Calculated properties

Within DFT-HSE06, YFeO3 in R-3c is found to have a size of the largest magnetic moment inside any iron atomic sphere of 3.98 Bohr magnetons.
Within DFT-r2SCAN, Cm5O4(SeO3)2Br3 in C2/m is found to have a total magnetic moment of 0.00 μB per formula unit.
NbW3 in P4/mmm was studied in DFT-r2SCAN, where its interband imaginary permittivity ε″ at 3 eV equals 20 and its interband imaginary permittivity ε″ at 5 eV equals 22.
C18H8Cl2CuI2N2O2 in P21/c was studied in r2SCAN+rVV10, where its ΔE_f equals -0.05 eV atom⁻¹.
Hf4Co2IrCu in R-3m was studied in DFT-r2SCAN, where its ⟨q_Bader⟩(Hf) equals 1.48 e, its ⟨q_Bader⟩(Co) equals -1.13 e, its ⟨q_Bader⟩(Ir) equals -2.43 e and its ⟨q_Bader⟩(Cu) equals -1.21 e.
Within DFT-r2SCAN, Zr2MnRh in Fm-3m is found to have a local magnetic moment on Zr of -0.44 Bohr magnetons, a local magnetic moment on Mn of 3.36 Bohr magnetons and a local magnetic moment on Rh of 0.36 Bohr magnetons.
Within DFT-HSE06, Li3Cu4CrO8 in C2/m is found to have a computed band gap of 0.00 eV.
Within r2SCAN+rVV10, Sr2GeBr6 in P21/c is found to have a DOS effective mass m_d* of the conduction band of 1.6 m_0, an effective density of states at the conduction band edge at 300 K of 5e+19 per cm³, an energy separation between the two lowest conduction bands of 0.02 eV, an effective mass of a hole (m*_h) of 3.0 m_0, a m*_DOS,h of 2.8 m_0 and an effective DOS N_v (T = 300 K) of 1.2e+20 per cm³.
Within DFT-r2SCAN, V5WRh2 in Amm2 is found to have a mean atoms-in-molecules (AIM) basin volume for V of 10.6 Å3, a mean atoms-in-molecules (AIM) basin volume for W of 18.7 Å3 and a mean atoms-in-molecules (AIM) basin volume for Rh of 18.6 Å3.
Ba3LaRuIrO9 in P63mc was studied in DFT-r2SCAN, where its energy above hull (E_hull) equals 3 meV/atom, its cohesion energy equals 5.65 eV atom⁻¹, its density equals 7.11 g/cc and its formation energy per atom including spin-orbit coupling equals -2.388 eV atom⁻¹.
TaFe4 in I4/m was studied in r2SCAN with spin–orbit coupling, where its magnetocrystalline anisotropy coefficient equals 4.96 MJ/m³, its E_MAE equals 0.49 meV per magnetic atom, its anisotropy field B_a equals 8.0 T, its hardness parameter κ equals 1.61, its BH_max limit equals 480 kJ/m³ and its μ₀M_spin equals 1.55 T.
FrSb2Te4 in P-1 was studied in r2SCAN+rVV10, where its ΔE_f equals -0.41 eV atom⁻¹.
Within DFT-r2SCAN, K2PtC2 in P-3m1 is found to have a bulk modulus B_0 of 43 GPa.
GeAsTe3 in P21/m was studied in r2SCAN+rVV10, where its reflectance at 450 nm equals 62 %, its reflectance at 550 nm equals 58 %, its reflectance at 633 nm equals 56 % and its reflectance at 650 nm equals 56 %.
Within r2SCAN+rVV10, Li2CeNdSe4 in P2/m is found to have a ΔE_f of -1.91 eV atom⁻¹.
Ti12Al3Si in Pmmm was studied in DFT-r2SCAN, where its ⟨q_Bader⟩(Ti) equals 0.55 e, its ⟨q_Bader⟩(Al) equals -1.51 e and its ⟨q_Bader⟩(Si) equals -2.00 e.
TaNb5W6 in Immm was studied in DFT-r2SCAN, where its reflectance at 450 nm equals 53 %, its reflectance at 550 nm equals 52 %, its reflectance at 633 nm equals 57 % and its reflectance at 650 nm equals 60 %.
Sr2Pd3In in R-3m was studied in DFT-r2SCAN (remark: metallic, and in good metals electrons carry most of the heat), where its bulk modulus divided by modulus of rigidity equals 2.67, its v_l equals 3.84 km s⁻¹, its transverse speed of sound equals 1.92 km s⁻¹, its average acoustic velocity equals 2.15 km s⁻¹, its T_Debye equals 229 K and its minimum lattice thermal conductivity κ_min equals 0.54 W/mK.
Within DFT-r2SCAN, Sr3Zn2Sn4 in C2/m is found to have a worst-axis ρ_0λ of 133 ×10⁻¹⁶ Ω m².
Rb2U2O7 in P21/c was studied in DFT-r2SCAN, where its shear modulus of elasticity equals 34.6 GPa, its Young's modulus E equals 88.1 GPa, its ν equals 0.27, its density equals 6.41 g/cc, its bulk modulus B equals 58.8 GPa and its A_U equals 1.0.
Within DFT-r2SCAN, Ce3FeAlS7 in P63 is found to have a ΔE_f of -1.89 eV atom⁻¹.
Within r2SCAN+rVV10, Ba6PTe2Br3 in C2/m is found to have a mean atoms-in-molecules (AIM) basin volume for Ba of 30.5 Å3, a mean atoms-in-molecules (AIM) basin volume for P of 43.9 Å3, a mean atoms-in-molecules (AIM) basin volume for Te of 52.9 Å3 and a mean atoms-in-molecules (AIM) basin volume for Br of 41.7 Å3.
AgIrSbO6 in P-31c was studied in DFT-HSE06, where its size of the largest magnetic moment inside any iridium atomic sphere equals 1.06 Bohr magnetons and its size of the largest magnetic moment inside any oxygen atomic sphere equals 0.17 Bohr magnetons.
LaTc3O12 in R3c was studied in DFT-r2SCAN, where its energy above hull (E_hull) equals 0.0 meV/atom, its cohesion energy equals 5.41 eV atom⁻¹ and its density equals 3.30 g/cc.
ScMg5Ga6 in Immm was studied in DFT-r2SCAN, where its mean atoms-in-molecules (AIM) basin volume for Sc equals 12.3 Å3, its mean atoms-in-molecules (AIM) basin volume for Mg equals 6.6 Å3 and its mean atoms-in-molecules (AIM) basin volume for Ga equals 29.1 Å3.
Within DFT-r2SCAN, WCoP8 in P-31c is found to have a d_NN(P–P) of 2.24 Å, a d_NN(Co–P) of 2.25 Å and a d_NN(W–P) of 2.50 Å.
La2MnSnO6 in R-3 was studied in r2SCAN+U, where its energy offset ΔE to the next same-spin valence band equals 0.32 eV.
Li3Cr4O8 in R-3m was studied in r2SCAN+U, where its ΔE_f equals -2.31 eV atom⁻¹.
Ba3Sb2P in P-62m was studied in r2SCAN+rVV10, where its in-plane electron effective mass m*_ab equals 2.0 m_0 and its electron effective mass along c equals 0.078 m_0.
Within r2SCAN+rVV10, Ce3GaBr3 in Pm-3m is found to have a ΔE_f of -1.48 eV atom⁻¹.
MgIn3Ga2 in C2/m was studied in DFT-r2SCAN, where its C_abs/V of a small sphere in water (400–700 nm) equals 5.2 μm²/μm³ and its C_abs/V of a small sphere in water (700–1350 nm) equals 1.5 μm²/μm³.
Within DFT-r2SCAN, Fe3Co2Ni3 in Immm is found to have a magnetisation μ_0M of 1.88 T and a spin polarisation at the Fermi level of -57 %.